m-HfO2 (-101) slab in vacuum (P21/c, 8 cation layers), 35 Å² surface cell, 2 × (one O swapped for 2 F) on each of the top and bottom faces; r²SCAN+rVV10 (remark: not checked against measurements); average net cation charge from Bader analysis in cation layer 1 from the surface, mean of both surfaces: 2.70 e; average net cation charge from Bader analysis in cation layer 2 from the surface, mean of both surfaces: 2.66 e; average net cation charge from Bader analysis in cation layer 3 from the surface, mean of both surfaces: 2.65 e; average net cation charge from Bader analysis in cation layer 4 from the surface, mean of both surfaces: 2.65 e
hole-induced peroxide defect (self-trapped holes, net charge +2) in amorphous InGaZnO4 generated by melt quenching at 270 K/ps, on atoms within a few Å of an O site at the top of the valence band, originally bonded to Zn at 1.95 Å, In at 2.10 Å, Ga at 2.12 Å, Ga at 2.13 Å; HISS (remark: a learned potential made the glass; not checked against measurements, and a related check on crystals missed; a single hole may be bound too weakly; one site in one model; includes a lasting rearrangement of the glass); U_eff: -0.81 eV
amorphous Ga-Zn mixed oxide with a molar Ga-to-Zn ratio of 1:2, Ga atom (neighbours O at 1.85, 1.86 and 1.90 Å; nearest metal Zn at 2.85 Å; 3.9 Å from the defect) with the most spin in its sphere at an O vacancy holding one H (charge 0; as H on metal; the missing O was bonded to 4 Zn; nearest metals Zn at 1.7 Å, Zn at 2.0 Å, Zn at 2.3 Å, Zn at 2.7 Å and Zn at 3.2 Å); HSE06 on r²SCAN geometries (remark: not checked against measurements; a learned potential made the glass; it may ionize in a larger cell; this method's Ga and In couplings were 30 to 70% too small in two measured radicals; the isotropic part lacks core polarization; this form is never the stable one in HSE06); isotropic component of the ⁶⁹Ga hyperfine coupling tensor: 2874 MHz; ⁶⁹Ga hyperfine tensor principal component with the smallest absolute value: 2795 MHz; gallium-69 principal hyperfine parameter A of intermediate magnitude: 2796 MHz; principal ⁶⁹Ga HFCC (largest in magnitude): 3030 MHz
SiOCH, modeled as methylated amorphous SiO2 with 2.8 Si-CH3 and 1.4 OH per nm², (diisopropylamino)silane adsorbed, surface cell area 1.45 nm², p = 10 Pa; transition-state theory on rev-vdW-DF2//r²SCAN+rVV10 (remark: not checked against measurements; one patch of a glass that a learned potential made; the slab may have a lower form); base-10 logarithm of the equilibrium fractional coverage of the intact adsorbate at 250 °C, without reactions: -8.8
amorphous Ga-Zn oxide (Ga:Zn = 2:1), O atom (of those within 4 Å) whose 1s level changes most at an O vacancy (charge +2); LAK ΔSCF on r²SCAN geometries (remark: not checked against measurements; a learned potential made the glass; some sites include a lasting rearrangement of the glass); O 1s XPS BE shift variability between sites (1 SD, n = 6): 0.39 eV
free-standing Hf0.5Zr0.5O2 slab (parent phase: polar orthorhombic Pca21, orientation: (111), cation layers: 5), polar axis along c, alternating Hf/Zr layers, 3 OH⁻ added to the positive face and 3 H⁺ to the negative face per 1×2 cell (91 Å²); r²SCAN+rVV10 (remark: not checked against measurements); cation layer 1 effective coordination number (layers numbered from the +P face): 5.8; cation layer 2 effective coordination number (layers numbered from the +P face): 6.9; cation layer 3 effective coordination number (layers numbered from the +P face): 6.7; cation layer 4 effective coordination number (layers numbered from the +P face): 6.7; cation layer 5 effective coordination number (layers numbered from the +P face): 5.9
CH3C(CH)C(CH2)CH2(ads) → CH3C(C)C(CH2)CH2(ads) + H(ads) on the Ru(10-15) surface; RPBE//rev-vdW-DF2; reaction barrier measured from the adsorbed reactant: 0.33 eV
surface-bound AlFI2 on aluminum-terminated Al3Ti(110); detailed balance with unit sticking on RPBE//rev-vdW-DF2 (remark: the same calculation in rev-vdW-DF2 missed its lab check on binding energies); base-10 logarithm of the desorption rate constant in s⁻¹ at 200 °C: 2.5; base-10 logarithm of the desorption rate constant in s⁻¹ at 300 °C: 5.1; base-10 logarithm of the desorption rate constant in s⁻¹ at 400 °C: 6.8
initially bare monoclinic ZrO2(-111), after replacing 0.8 O per nm² by 2 F each, 1.33 nm² cell; r²SCAN+rVV10; n_bb,broken per simulation cell: 0.0
wurtzite GaN with B on 16.7% of the cation sites, (0001) film at +1% biaxial strain, one quasi-random Ga40B8N48 cell; GGA-PBEsol (remark: not checked against measurements; linear only in small strains); open-circuit longitudinal sound velocity along the c axis: 7.95 km/s
P21/c-phase HfO2 with 6.25% of cation sites Al, 6.25% of cation sites Y and 3.12% of O sites vacant to compensate charge, 0 GPa, Hf28Al2Y2O62 quasirandom supercell, single configuration; GGA-PBEsol; tr(ε^S)/3 (static, relative): 17.8; minimum principal value of the static relative permittivity tensor at fixed strain: 15.4; intermediate principal value of the clamped static dielectric tensor: 18.5; largest principal static dielectric constant at fixed strain: 19.4
amorphous InGaZnO_x (In/Ga/Zn molar ratio 1/1/4), Ga atom (with a share of the trapped electrons; neighbours O at 1.88, 1.92 and 2.00 Å; nearest metal In at 2.82 Å; 1.39 Å from the defect) at an O vacancy (charge 0; the missing O was bonded to 1 In, 1 Ga and 1 Zn; nearest metals Ga at 1.4 Å, In at 1.8 Å, Zn at 2.5 Å, In at 3.5 Å and In at 3.5 Å); r2SCAN meta-GGA (remark: such values missed their lab check; a learned potential made the glass); quadrupole interaction constant C_Q of the ⁷¹Ga nucleus: 21.0 MHz; η_Q: 0.39
gas-phase ligand exchange Ru(CH3)Cp(CO)2 + AlH3 → RuHCp(CO)2 + AlH2(CH3); transition-state theory with Eckart tunneling on PBE0-D3(BJ)//ωB97X-D3(BJ) (remark: not checked against measurements); log10 of the high-pressure-limit rate constant (cm³ molecule⁻¹ s⁻¹) at 100 °C: -24.5; log10 of the high-pressure-limit rate constant (cm³ molecule⁻¹ s⁻¹) at 200 °C: -22.2; log10 of the high-pressure-limit rate constant (cm³ molecule⁻¹ s⁻¹) at 300 °C: -20.7; log10 of the high-pressure-limit rate constant (cm³ molecule⁻¹ s⁻¹) at 400 °C: -19.5
the reaction H2O* + I* → HI* + OH* on Rh(111); harmonic transition-state theory on r²SCAN+rVV10//rev-vdW-DF2 (remark: the same calculation in rev-vdW-DF2 missed its lab check on barriers; the slab's lower magnetic state isn't used); log10 of the forward rate constant in s⁻¹ at 200 °C, per site at unit coverages: -9.1; log10 of the forward rate constant in s⁻¹ at 300 °C, per site at unit coverages: -5.5; log10 of the forward rate constant in s⁻¹ at 400 °C, per site at unit coverages: -3.0; common logarithm of the rate constant of the back reaction in s⁻¹ per site, at 300 °C and unit coverages: 11.8
tetragonal (P42/nmc) phase of Hf0.5Zr0.5O2 doped with Y on 12.5% of cation sites, with 3.12% of the O sites vacant for charge compensation, epitaxial constraint: polar phase (001), biaxial strain 0%, orientation of lowest energy for this phase, 1 SQS, Hf14Zr14Y4O62; r²SCAN+rVV10 (remark: the tetragonal cell is distorted, and is tetragonal only on average); unit-cell volume per cation site: 34.11 Å3; mean in-plane stress (tensile positive): 1.6 GPa
substitutional Ti on the N site (Ti_N) in freestanding monolayer h-BN; HSE06 hybrid DFT; lowest-energy charge state for a mid-gap Fermi level: 0.00 e; most positive stable charge state: 1 e; stable charge state, min.: -1 e
wurtzite GaN with 4.17% Lu on the cation sublattice, 0 GPa, Ga46Lu2N48 quasirandom supercell, single configuration; r²SCAN+rVV10; average QTAIM atomic charge of Ga: 1.66 e; average QTAIM atomic charge of Lu: 1.96 e; average QTAIM atomic charge of N: -1.68 e
Si(111), with one F on each top Si atom, etch step (*Si)3Si• + CF4(g) → (*Si)3SiF + CF3(g) (the dangling bond taking F from CF4), 1.15 nm² cell; r²SCAN+rVV10; ZPVE correction to the activation barrier from the adsorbed state: -0.07 eV; ZPE(TS) − ZPE(separated reactants): -0.05 eV; zero-point energy correction to the pre-reaction adsorption energy: 0.01 eV; ZPE correction to the reaction energy (separated reactants → separated products): -0.05 eV
bare Ir(111), surface Ir atom (bonded to 9 Ir, and to O of the adsorbate; level with the adsorbate-free surface's top heavy atom) beside reacted SOCl2 (split into OS (on Ir) and 2 × Cl (on Ir)), coverage 0.98 per nm²; r²SCAN on r²SCAN+rVV10 geometries (remark: other products may be lower); ground-state QTAIM charge of Ir: 0.22 e; Bader charge on Ir in the core-hole state, including the charge of the hole: 0.04 e
gas-phase silylation reaction CoCl2 + SiH4 → Co(SiH3)Cl + HCl; ωB97M-V//ωB97X-D3(BJ) (remark: not checked against measurements); heat of reaction ΔH at 298 K: 142.9 kJ mol⁻¹; reaction Gibbs free energy (T = 100 °C, p = 1 bar): 135.9 kJ mol⁻¹; reaction Gibbs free energy (T = 200 °C, p = 1 bar): 133.8 kJ mol⁻¹; reaction Gibbs free energy (T = 300 °C, p = 1 bar): 131.7 kJ mol⁻¹; reaction Gibbs free energy (T = 400 °C, p = 1 bar): 129.4 kJ mol⁻¹
amorphous Al2O3 film surface with an areal OH density of 7.2/nm², Mo(C6H6)2 adsorbed on a full inhibitor layer of acetic acid (bound by AcOH + OH* → C2H3O2* + H2O; 5.4 per nm²), less one molecule per cell,, 1.11 nm² supercell; transition-state theory on r²SCAN+rVV10 (remark: not checked against measurements; a structure isn't fully relaxed; one patch of a glass that a learned potential made; the reference layer relaxed to a lower form; the slab has a lower form; with estimated vibrations); activation energy of non-dissociative desorption at 250 °C (Arrhenius): 0.66 eV; log₁₀ of the Arrhenius prefactor for desorption of the intact molecule, in s⁻¹, at 250 °C: 16.4; decadic logarithm of the molecular desorption rate constant in s⁻¹ at 150 °C: 8.5; decadic logarithm of the molecular desorption rate constant in s⁻¹ at 250 °C: 10.1; decadic logarithm of the molecular desorption rate constant in s⁻¹ at 350 °C: 11.1
bare Cu(111) slab, reaction HfCl4 → HfCl3* + Cl* at a full inhibitor layer of acetic acid (bound by AcOH → C2H3O2* + ½ H2; 6.7 per nm²), surface cell area 1.48 nm², p = 10 Pa; transition-state theory on r²SCAN+rVV10 (remark: not checked against measurements; from a constrained structure, not a true saddle; the inhibitors move aside, over an unknown barrier; the top may be a constrained point on the way into the layer; with estimated vibrations); Arrhenius activation energy of the reaction from the adsorbed state at 250 °C: 0.48 eV; log10 of the pre-exponential factor for the reaction from the adsorbed state in s⁻¹ at 250 °C: 13.5; log k (base 10, k in s⁻¹) for the surface reaction from the adsorbed state at 250 °C: 8.8; log10 k_r (reverse reaction, k_r in s⁻¹) at 250 °C: -2.2; log10 of the reaction probability per impingement at T = 250 °C: 0.0
one Zn atom on free-standing monolayer 1H-MoS2 with O in place of one S of the upper face, where it lands from above; r²SCAN+rVV10; Q_B(Zn): 0.23 e; Zn magnetic moment (Hirshfeld): 0.00 μB; total spin moment M_tot: 0 μB; shortest Zn-O distance: 2.28 Å
t-HfO2 (101) slab in vacuum (P42/nmc, 6 cation layers), orientation given for a 3.6 × 3.6 × 5.2 Å bulk cell, uncapped, yttrium doping in the outermost cation plane, 2 Y in place of Hf with 1 oxygen vacancy per 45 Å² cell; PBEsol on r²SCAN+rVV10 geometries (remark: the same calculation in r2SCAN+rVV10 missed its lab check; the doped film is only metastable; the doped film is only metastable with the dopants in the middle); Y segregation energy relative to the slab centre (negative if favourable): -0.595 eV per Y